| Formula | Space group | Theory | Result |
|---|---|---|---|
| NpV2PoO8 | Cm | r2SCAN+U | Bader partial charge averaged over Np sites 2.36 e; Bader partial charge averaged over V sites 2.16 e; Bader partial charge averaged over Po sites 2.52 e; Bader partial charge averaged over O sites -1.15 e |
| Hf2Ni3P3 | No. 62 | DFT-r2SCAN | Bader partial charge averaged over Hf sites 1.81 e; Bader partial charge averaged over Ni sites -0.07 e; Bader partial charge averaged over P sites -1.13 e |
| ScRu4Sn6 | No. 121 | DFT-r2SCAN | Bader partial charge averaged over Sc sites 1.61 e; Bader partial charge averaged over Ru sites -0.86 e; Bader partial charge averaged over Sn sites 0.31 e |
| Sc8PSe3S3 | No. 166 | DFT-r2SCAN | Bader partial charge averaged over Sc sites 1.49 e; Bader partial charge averaged over P sites -1.99 e; Bader partial charge averaged over Se sites -1.54 e; Bader partial charge averaged over S sites -1.78 e |
| Y2O3 | No. 167 | DFT-r2SCAN | Bader partial charge averaged over Y sites 2.21 e; Bader partial charge averaged over O sites -1.47 e |
| NiAlSn | No. 216 | DFT-r2SCAN | Bader partial charge averaged over Ni sites -1.60 e; Bader partial charge averaged over Al sites 1.62 e; Bader partial charge averaged over Sn sites -0.02 e |
| BaLa2TeO7 | P21/c | DFT-r2SCAN | Bader partial charge averaged over Ba sites 1.60 e; Bader partial charge averaged over La sites 2.18 e; Bader partial charge averaged over Te sites 3.38 e; Bader partial charge averaged over O sites -1.33 e |
| Rb2Mg3GeAs4 | No. 21 | r2SCAN+rVV10 | Bader partial charge averaged over Rb sites 0.79 e; Bader partial charge averaged over Mg sites 1.59 e; Bader partial charge averaged over Ge sites 0.31 e; Bader partial charge averaged over As sites -1.67 e |
| LuZnSn2 | No. 129 | DFT-r2SCAN | Bader partial charge averaged over Lu sites 1.50 e; Bader partial charge averaged over Zn sites -0.20 e; Bader partial charge averaged over Sn sites -0.65 e |
| Rb3Hg2Cl7 | No. 139 | r2SCAN+rVV10 | Bader partial charge averaged over Rb sites 0.89 e; Bader partial charge averaged over Hg sites 0.95 e; Bader partial charge averaged over Cl sites -0.65 e |
| Ag5In2Ga2 | No. 12 | DFT-r2SCAN | Bader partial charge averaged over Ag sites -0.19 e; Bader partial charge averaged over In sites 0.34 e; Bader partial charge averaged over Ga sites 0.15 e |
| C6H14F4HfN2O2 | No. 15 | r2SCAN+rVV10 | Bader partial charge averaged over N sites -1.32 e; Bader partial charge averaged over H sites 0.09 e; Bader partial charge averaged over Hf sites 2.86 e; Bader partial charge averaged over C sites 0.70 e; Bader partial charge averaged over O sites -1.29 e; Bader partial charge averaged over F sites -0.77 e |